r²SCAN gives trigonal MgZn$_2$O$_3$ (magnesium zinc oxide) [No. 156] (at 10 gigapascals) a unit-cell edge length a of 3.164 Å, a unit-cell edge length c of 7.708 Å, a mass density of 5.046 g/cm^3, a nearest-neighbor distance averaged over all atoms of 1.930 Å, a shortest O nearest-neighbour distance of 1.921 Å and a distance from oxygen to the furthest atom in its first coordination sphere of 1.942 Å.